DFT results

When diffusion of the pair of substitutional Ru and a vacancy on Al sites along the Σ3 (111)[1-10] symmetric tilt grain boundary in CsCl-type IrAl is calculated with RPBE (remark: not checked against measurements; not relaxed in its magnetic state), the migration energy along [1-10] is 1.61 eV, the migration energy along [11-2] is 1.61 eV, the lowest-direction migration energy relative to bulk is -1.71 eV and the migration barrier in the easiest direction minus the bulk's, plus the segregation energy is -1.44 eV.
When gaseous GaCl2(hfac)⁺ (doublet, cation of: dichloro(hexafluoroacetylacetonato)gallium) is calculated with ωB97X-D3(BJ), the vibrational zero-point energy is 1.892 eV.
When a Ge dangling bond back-bonded to three O atoms near the GeO2/Ge(001) interface (3.7 Å into the amorphous GeO2 from interface 2, total charge 0, reaction: Ge-H + NH3 → Ge-NH2 + H2) is calculated with r2SCAN+rVV10 (remark: one path at one site in one model; the bonds that change differ from those named; not checked against measurements), the relative energy of the initial configuration (zero: neutral passivated defect alone + gaseous NH3) is -0.18 eV.
We ran r2SCAN+rVV10//rev-vdW-DF2 on the reaction Ru(PhEt)(chd)* + O* → Ru(cyclo[C(CH2CH2)CHCHCHCHCH])(chd)* + OH* on Ru(10-15) precovered with 5.9 O per nm² (1.69 nm² cell, PhEt: ethylbenzene, chd: 1,3-cyclohexadiene) (remark: the same calculation in rev-vdW-DF2 missed its lab check on clean surfaces' barriers; the barrier may be far too high, as the path may not begin at the reactant's lowest pose; the layer rearranges into a higher form than its reference, and a lower one may exist; the search may have missed a lower arrangement of the layer; the clean surface was searched harder than the layer; the clean surface's cell may differ in width) and found that its ΔETS relative to the clean surface (gas-phase reference for both) is 3.89 eV.
When polar orthorhombic (Pca21) ZrO2 with V on 3.12% of the cation sites and N on 1.56% of the anion sites (zero stress, single Zr31VO63N SQS, single domain, axis 1 ∥ long axis, axis 3 ∥ P (fluorite reference)) is calculated with r2SCAN+rVV10 (remark: not checked against measurements), the piezoelectric stress constant e31 is -2.09 C/m², the piezoelectric stress constant e32 is -2.12 C/m², the piezoelectric stress constant e15 is -0.34 C/m² and the piezoelectric stress constant e24 is 0.72 C/m².
We ran DFT (r2SCAN) on Sn replacing Ni at the (011) twin boundary in NiSi with the MnP structure (areal solute density 1/0.66 nm⁻²) (remark: not checked against measurements) and found that its change in Griffith work of interfacial separation per solute atom (Rice-Wang, negative if embrittling), solute at the energetically preferred site on either fracture surface is -2.95 eV, its ΔW_sep (solute at its lowest-energy fracture-surface site) is -0.71 J/m^2 and its surface segregation energy from a substitutional site in bulk NiSi, solute at its most stable site on either fracture surface (negative if bound) is -3.88 eV.
When interstitial O near the a-HfO2/a-In2O3 interface (1.1 Å into the amorphous In2O3 from interface 2, bonded to 2 In + 1 O at charge +2, bonded to 1 Hf + 3 In at charge -2) is calculated with TASK (remark: one site in one model; a metastable level in HSE06; the glass itself may hold the carrier; includes a wider rearrangement of the stack; the defect moves or rebonds away from this site; not converged with the cell's size; the same calculation in HSE06 missed its lab check), the 0/-1 CTL referenced to the VBM of amorphous In2O3 is 1.30 eV and the -1/-2 CTL referenced to the VBM of amorphous In2O3 is 0.57 eV.
When decohesion between adjacent (111) planes in BAs (space group #216) (cleaved across a 2.07 Å interlayer gap, one face B-terminated and the other As-terminated, surface reconstruction in a 3.38 Å × 5.86 Å supercell) is calculated with r2SCAN+rVV10 on r2SCAN geometries (remark: not checked against measurements; may depend on the slab's thickness), the relaxed W_sep (two-surface total, lowest-energy r2SCAN geometry found) is 3.88 J/m^2.
When a single P atom on a freestanding 1H-WS2 monolayer with one S vacancy in the top surface is calculated with HSE06-D3(BJ) on r2SCAN+rVV10 geometries (remark: r2SCAN+rVV10 missed the one such barrier measured; bonds of the sheet break open; new bonds form within the sheet; a lower path may be missing; partly strain, at r2SCAN+rVV10's lattice constant), the relative energy ΔE at the permeation TS (vs. free atom) is 1.65 eV and the energy relative to an adatom on the pristine sheet, at the transition state for passing through is 2.33 eV.
We ran hybrid DFT (HSE06) on the Pb_Hf defect in monoclinic HfO2 (charge +1, spin 1/2, about C1 symmetry, nucleus: O with 3 Hf at 2.04 to 2.16 Å, 2.66 Å from the atom with the most spin) and found that its principal component of A(¹⁷O) with the smallest absolute value is 0.76 MHz, its oxygen-17 hyperfine interaction tensor eigenvalue with the middle absolute value is 0.96 MHz, its principal component of A(¹⁷O) with the largest absolute value is -34.3 MHz and its core-polarization contribution to the ¹⁷O isotropic hyperfine coupling constant is 9.87 MHz.
When the In_Sn defect in tetragonal rutile SnO2 (charge 0, spin 1/2, about Cs symmetry, nucleus: Sn with 6 O at 2.04 to 2.08 Å, 4.89 Å from the atom with the most spin, mean of 2 alike) is calculated with hybrid DFT (HSE06) (remark: the isotropic part lacks core polarization), the smallest-magnitude ¹¹⁹Sn A-tensor principal component is 11.6 MHz, the intermediate-magnitude principal value of the ¹¹⁹Sn hyperfine tensor is 13.5 MHz and the A(¹¹⁹Sn) principal value (largest in magnitude) is 13.6 MHz.
When the reaction OH(surface) + HCl(g) → Cl(surface) + H2O(g) on rearranged form of hydroxylated tetragonal SrTiO3(001), SrO-ended, with OH that bridge two Sr and lattice OH, after replacing 1.7 OH per nm² by Cl (1.21 nm² cell) is calculated with HSE06//r2SCAN+rVV10 (remark: not checked against measurements), the cumulative average reaction energy up to this coverage, starting from zero is -1.10 eV and the avg. reaction energy, initial coverage 0.8 nm⁻², final coverage as stated is -1.05 eV.